ZnSe (F-43m) with Li on 1.56% of the Zn sites (3.4×10²⁰ cm⁻³), periodic array of neutral dopants, at the undoped r2SCAN lattice / r2SCAN meta-GGA (remark: the same calculation in HSE06 missed its lab check) / relative spin-orbit correction to the hole conductivity mass (host bands held rigid, equal hole density) 15 %
F-43m InSb host with silicon incorporated at 1.56% of the antimony lattice positions (2.3×10²⁰ cm⁻³), periodic array of neutral dopants, at the undoped r2SCAN+rVV10 lattice / r2SCAN meta-GGA (remark: the same calculation in HSE06 missed its lab check) / relative spin-orbit correction to the hole conductivity mass (host bands held rigid, equal hole density) 20 %
Zn2SnO4 (P4122) with H on 1.56% of the O sites (7.7×10²⁰ cm⁻³), periodic array of neutral dopants, site beside 3 Zn and 1 Sn, at the undoped r2SCAN lattice, site symmetry 1 / r2SCAN meta-GGA (remark: the same calculation in HSE06 missed its lab check) / spin–orbit coupling (SOC) correction to the optical mass for rigid-band filling of the pure host to the same electron density 0.0 %
crystalline AlP (F-43m) containing 6.25 Cd_Al impurities per hundred Al sites (1.5×10²¹ cm⁻³), periodic array of neutral dopants, at the undoped r2SCAN lattice / r2SCAN meta-GGA (remark: the same calculation in HSE06 missed its lab check) / relative spin-orbit correction to the hole conductivity mass (host bands held rigid, equal hole density) 3 %
anatase TiO2 (I41/amd) with H on 3.12% of the O sites (1.8×10²¹ cm⁻³), periodic array of neutral dopants, at the undoped r2SCAN lattice / r2SCAN meta-GGA (remark: the same calculation in HSE06 missed its lab check) / spin–orbit coupling (SOC) correction to the optical mass for rigid-band filling of the pure host to the same electron density 0.0 %
ZnSe (F-43m) with Ga on 1.56% of the Zn sites (3.4×10²⁰ cm⁻³), periodic array of neutral dopants, at the undoped r2SCAN lattice / r2SCAN meta-GGA (remark: the same calculation in HSE06 missed its lab check) / spin–orbit coupling (SOC) correction to the optical mass for rigid-band filling of the pure host to the same electron density 0.0 %
ZnO (space group P63mc) doped with 2.6×10²¹ cm⁻³ Tl (6.25% of the Zn sublattice), periodic array of neutral dopants, at the undoped r2SCAN lattice / r2SCAN meta-GGA (remark: the same calculation in HSE06 missed its lab check) / spin–orbit coupling (SOC) correction to the optical mass for rigid-band filling of the pure host to the same electron density 0.0 %
S-doped InN (P63mc, 2.78% of N sites substituted, 8.9×10²⁰ cm⁻³), periodic array of neutral dopants, at the undoped r2SCAN lattice / r2SCAN meta-GGA (remark: the same calculation in HSE06 missed its lab check) / spin–orbit coupling (SOC) correction to the optical mass for rigid-band filling of the pure host to the same electron density 0.0 %
V-substituted 2H-WSe2 (P63/mmc, 4.17% of W replaced, N_V = 6.7×10²⁰ cm⁻³), bulk layered crystal, periodic array of neutral dopants, at the undoped r2SCAN+rVV10 lattice / r2SCAN on r2SCAN+rVV10 geometries (remark: the same calculation in HSE06 missed its lab check) / relative spin-orbit correction to the hole conductivity mass (host bands held rigid, equal hole density) -11 %
Se-doped GaAlAs2 (P-4m2, 3.12% of As sites substituted, 6.8×10²⁰ cm⁻³), ordered alloy, periodic array of neutral dopants, at the undoped r2SCAN lattice / r2SCAN meta-GGA (remark: the same calculation in HSE06 missed its lab check) / spin–orbit coupling (SOC) correction to the optical mass for rigid-band filling of the pure host to the same electron density 0.0 %
cubic SrTiO3 (Pm-3m) with a 12.5% Ta fraction on the Ti sublattice (2.1×10²¹ cm⁻³), periodic array of neutral dopants, at the undoped r2SCAN lattice / r2SCAN meta-GGA (remark: the same calculation in HSE06 missed its lab check; forms that distort the whole host were lower) / spin–orbit coupling (SOC) correction to the optical mass for rigid-band filling of the pure host to the same electron density 0.0 %
MgZnO2 (Pmc21) with 6.25% of the Mg sites occupied by Ga (1.3×10²¹ cm⁻³), ordered alloy, periodic array of neutral dopants, at the undoped r2SCAN lattice / r2SCAN meta-GGA (remark: the same calculation in HSE06 missed its lab check) / spin–orbit coupling (SOC) correction to the optical mass for rigid-band filling of the pure host to the same electron density 0.0 %